## HfO2 [Pca21], (Vac_Hf + Vac_O) complex
r²SCAN results
remark: v_Hf–v_O(-6) may not be converged
metastable transition level above valence band (-5/-6): 4.87 eV